Simulation summary

## dicobalt carbide (Co2C) (Pnnm), under biaxial strain of -2.25% in the (001) plane, other dimensions fixed
HSE06 hybrid DFT results
computed bandgap: 0.0 eV

## ordered MgSe0.4Te0.6 (I-4m2), +0.8% strain applied along the [001] axis
r2SCAN+SOC results
computed bandgap: 2.6 eV